Computed values

We ran r²SCAN on ScHfAu₄ (P4/mmm, No. 123) and found that its density is 15.29 g/cm³, its energy above competing phases is 8 meV/atom, its cohesive energy is 4.77 eV/atom and its states at Fermi level is 0.22 per eV per atom.